Simulation summary

| crystal | symmetry | theory | remark | formation energy [eV/atom] |
|---|---|---|---|---|
| In4PAsSb2 | Amm2, #38 | DFT (r2SCAN) | - | -0.27 |
| CaScSe2 | P4/nmm, #129 | vdW-DF3-opt2 | doubtful: it includes the strain energy of another functional's geometry | -1.85 |
| BaPtZn | P63/mmc | r²SCAN+SOC | - | -0.70 |
| Zn4SSe2Te | Amm2, #38 | PBEsol+D3(BJ) | doubtful: it includes the strain energy of another functional's geometry | -0.55 |
| Au2Ag | Pnma, #62 | hybrid DFT (HSE06) | doubtful: it includes the strain energy of another functional's geometry | -0.05 |
| SrAgTaS4 | P21/m | DFT (PBEsol) | - | -1.05 |
| ordered Sn0.25Ge0.75P | C2/m, #12 | PET-OMat-S (machine-learned potential) | doubtful: it includes the strain energy of another functional's geometry | 0.03 |
| SrAg5Se4 | Immm, #71 | DFT (PBEsol) | - | -0.39 |
| ordered Nb2Se1.5S1.5 | Pm, #6 | PET-OMat-S (machine-learned potential) | - | -0.94 |
| La4Y4Bi3Sb | I4mm, #107 | DFT (r2SCAN) | - | -0.91 |
| Mg2Zn3SSe4 | P1, #1 | DFT (LDA) | - | -0.88 |
| MgCd3Te3Se | R3m, #160 | hybrid DFT (HSE06) | - | -0.74 |